DFT results

Formula	Case	Method	Remark	Result
amorphous In-Ga-O with In:Ga = 1:5	Ga atom (with a share of the trapped electrons; neighbours O at 1.95, 2.04 and 2.15 Å; nearest metal Ga at 2.50 Å; 1.75 Å from the defect) at an O vacancy holding one H (charge -1; as H on metal; the missing O was bonded to 3 Ga; nearest metals Ga at 1.8 Å, Ga at 1.8 Å, Ga at 2.0 Å, Ga at 3.3 Å and Ga at 3.6 Å)	r²SCAN ΔSCF	not checked against measurements; a learned potential made the glass; metals trap two of the electrons, and in HSE06 such forms are almost never as stable as charge +1; without the cell's charged background, about 0.2 eV higher per unit of positive charge	core-level Ga 2p binding-energy shift (relative to its element's mean in the defect-free film) -0.49 eV
amorphous 3:2:1 indium-gallium-zinc oxide	Ga atom (with a share of the trapped electrons; neighbours O at 1.86, 1.88 and 1.95 Å; nearest metal Ga at 2.60 Å; 1.54 Å from the defect) at an O vacancy (charge 0; the missing O was bonded to 1 In and 2 Ga; nearest metals Ga at 1.5 Å, Ga at 1.7 Å, In at 2.7 Å, Ga at 3.3 Å and Zn at 3.6 Å)	r²SCAN ΔSCF	not checked against measurements; a learned potential made the glass	core-level Ga 2p binding-energy shift (relative to its element's mean in the defect-free film) -0.68 eV
β-Ga2O3	F on the O site paired with In on the Ga site, charge +1, on the Ga site with 6 O at 1.94 to 2.07 Å and the O site with 3 Ga at 1.84 to 1.94 Å, atom: Ga with 3 O at 1.80 to 1.81 Å and 1 F at 1.93 Å, 1.9 Å from the defect	PBEsol ΔSCF on r²SCAN geometries	such values missed their lab check, which had only other elements	core-level Ga 2p binding-energy shift (relative to the same site in the perfect crystal) 0.98 eV; core-level Ga 2p binding-energy shift (relative to the mean over Ga's sites in the perfect crystal) 1.05 eV